Simulation summary

* LiBS2 (I-42d): MACE-MPA-0 (machine-learned potential) shear modulus (VRH average) 39.09 GPa, modulus of elasticity (Hill average) 100.8 GPa, elastic stiffness coefficient c11 140.9 GPa, elastic stiffness coefficient c12 44.38 GPa, elastic stiffness coefficient c13 63.54 GPa, elastic stiffness coefficient c33 97.51 GPa
* hexagonal gallium monophosphide: GFN1-xTB (tight binding) shear modulus (VRH average) 38.92 GPa, modulus of elasticity (Hill average) 98.31 GPa, elastic stiffness coefficient c11 125.7 GPa, elastic stiffness coefficient c12 46.41 GPa, elastic stiffness coefficient c13 32.81 GPa, elastic stiffness coefficient c33 146.5 GPa; vs measured: GaP (zincblende, F-43m): shear modulus 58 GPa (isotropic polycrystal average), Young's modulus 142.9 GPa (isotropic polycrystal average)
* B₅NP₂As₂ (R3m): PET-OMAD-S (machine-learned potential) shear modulus (VRH average) 85.66 GPa, modulus of elasticity (Hill average) 218.7 GPa, elastic stiffness coefficient c11 257.6 GPa, elastic stiffness coefficient c12 156.3 GPa, elastic stiffness coefficient c13 59.25 GPa, elastic stiffness coefficient c33 406.5 GPa
* Co₂Cu (I4/mmm): EAM (force field) shear modulus (VRH average) 61.56 GPa, modulus of elasticity (Hill average) 163.0 GPa, elastic stiffness coefficient c11 266.5 GPa, elastic stiffness coefficient c12 66.97 GPa, elastic stiffness coefficient c13 130.7 GPa, elastic stiffness coefficient c33 195.8 GPa
* Pd3TeSe5 (P31m): PET-MAD-S 1.6 (machine-learned potential) shear modulus (VRH average) 26.09 GPa, modulus of elasticity (Hill average) 63.87 GPa, elastic stiffness coefficient c11 96.20 GPa, elastic stiffness coefficient c12 33.23 GPa, elastic stiffness coefficient c13 21.44 GPa, elastic stiffness coefficient c33 39.82 GPa
* SiZrN2 (P4/mmm): PET-OMAD-S (machine-learned potential) shear modulus (VRH average) 79.47 GPa, modulus of elasticity (Hill average) 208.8 GPa, elastic stiffness coefficient c11 359.8 GPa, elastic stiffness coefficient c12 108.9 GPa, elastic stiffness coefficient c13 101.6 GPa, elastic stiffness coefficient c33 339.1 GPa
* Mg₂SSe (P4̄m2): DFT (PBE) shear modulus (VRH average) 17.88 GPa, modulus of elasticity (Hill average) 47.97 GPa, elastic stiffness coefficient c11 80.49 GPa, elastic stiffness coefficient c12 27.51 GPa, elastic stiffness coefficient c13 43.71 GPa
* TiSiC₂ (P3m1): PET-MAD-S 1.6 (machine-learned potential) shear modulus (VRH average) 106.8 GPa, modulus of elasticity (Hill average) 268.6 GPa, elastic stiffness coefficient c11 360.2 GPa, elastic stiffness coefficient c12 104.7 GPa, elastic stiffness coefficient c13 81.76 GPa, elastic stiffness coefficient c33 399.2 GPa
* BiSbSe₃ (Cm): PET-MAD-S 1.6+D3(BJ) (machine-learned potential) shear modulus (VRH average) 20.27 GPa, modulus of elasticity (Hill average) 51.17 GPa, polycrystalline Poisson's ratio ν (Hill average) 0.262
* Au₃CuSn₄ (P2/m): PET-MAD-S 1.6 (machine-learned potential) shear modulus (VRH average) 22.17 GPa, modulus of elasticity (Hill average) 60.96 GPa, polycrystalline Poisson's ratio ν (Hill average) 0.374, speed of sound (longitudinal, polycrystalline) 3.213 km s⁻¹, polycrystalline shear wave velocity 1.439 km s⁻¹, θD^el 172.8 K
* Hf₄Zr₄C₃N₅ (Cm): PET-MAD-S 1.6 (machine-learned potential) shear modulus (VRH average) 153.5 GPa, modulus of elasticity (Hill average) 370.1 GPa, polycrystalline Poisson's ratio ν (Hill average) 0.205, speed of sound (longitudinal, polycrystalline) 6.420 km s⁻¹, polycrystalline shear wave velocity 3.910 km s⁻¹, θD^el 557.9 K
* Pb₃HfTi₂O₉ (P4mm): SevenNet-l3i5 (machine-learned potential) shear modulus (VRH average) 25.60 GPa, modulus of elasticity (Hill average) 66.77 GPa, elastic stiffness coefficient c11 193.8 GPa, elastic stiffness coefficient c12 85.74 GPa, elastic stiffness coefficient c13 60.49 GPa, elastic stiffness coefficient c33 34.01 GPa